Computed values

We ran DFT-PBEsol on N at the O position (NO) (site 1 of 3) in Pb<sub>2</sub>ZrTiO<sub>6</sub> (space group No. 107) (with 16.7% nitrogen) (remark: doubtful) and found that its highest spin moment of any atom is 0.490 Bohr magnetons.

We ran DFT-PBE on neutral antisite Ca on the Cs sublattice (CaCs) in cubic perovskite CsCaF<sub>3</sub> (supercell of 35 atoms) (remark: doubtful: the result may have an error that comes from the set-up or the analysis) and found that its highest spin moment of any atom is 0.053 Bohr magnetons.